DFT results

compound	system	theory	remark	result
amorphous In-Ga oxide (In:Ga = 1:5)	Ga atom (bonded to 4 O at 1.81 to 1.87 Å), defect-free, quenched sample 4	LAK on r2SCAN geometries	such values missed their lab check; a learned potential made the glass	⁷¹Ga quadrupolar coupling constant C_Q 10.3 MHz
a-GaZnO (Ga:Zn = 5:1)	Ga atom (bonded to 4 O; to 5 O without the defect; 3.18 Å from the defect) at an O vacancy holding two H (charge +2; as one H on metal and a hydroxyl; the missing O was bonded to 3 Ga; nearest metals Ga at 1.6 Å, Ga at 2.6 Å, Ga at 3.0 Å, Ga at 3.3 Å and Ga at 3.3 Å)	r2SCAN	such values missed their lab check; a learned potential made the glass	⁷¹Ga quadrupolar coupling constant C_Q -19.1 MHz; asymmetry ηQ of the quadrupole coupling tensor 0.67